First-principles data

formula; symmetry; case; functional; result
In2SeS; P-6m2; Hg substituting for In (next to 1 In and 3 Se), 25% Hg; PBE+D3(BJ); "lattice parameter a 3.971 Å; c 15.87 Å; relative variation of the volume per atom -1.280 %"
TiSn2S4Se2; Cm; -; PBE+D3(BJ); "lattice parameter a 13.14 Å; length of lattice vector b 3.640 Å; c 8.699 Å; lattice angle β of the conventional cell 104.4 °"